First-principles data

| crystal | space group | functional | remark | result |
|---|---|---|---|---|
| Pt3Cd2Cu | P-3m1 | PET-OMAD-S (machine-learned potential) | - | shear modulus (VRH average) 49.76 GPa; Hill-averaged Young's modulus 136.2 GPa; stiffness matrix element C11 239.2 GPa; stiffness matrix element C12 116.8 GPa; stiffness matrix element C13 145.9 GPa; stiffness matrix element C33 273.3 GPa |
| HgBeZn2S2Se2 | P2 | DFT-LDA | - | calculated band gap 1.09 eV |
| CuSiO3 | Pmma | HISS | not the ground state | maximum local spin moment 0.804 μB |
| Ba4Zn | I4/m | r2SCAN+SOC | - | mean density of states in a window of roughly ±0.2 eV centred on E_F 1.140 states/eV per atom |